Calculated properties

DFT (r2SCAN) gives Ba2CuUO6 (space group I4/m) a nearest neighbours (Cu–O) of 1.98 Å, a nearest neighbours (U–O) of 2.03 Å and a nearest neighbours (Ba–O) of 2.88 Å.
r2SCAN+rVV10 predicts that BaAgAuSnSe4 (space group C2) has a nearest neighbours (Au–Se) of 2.46 Å, a nearest neighbours (Sn–Se) of 2.53 Å, a nearest neighbours (Ag–Se) of 2.56 Å and a nearest neighbours (Ba–Se) of 3.38 Å.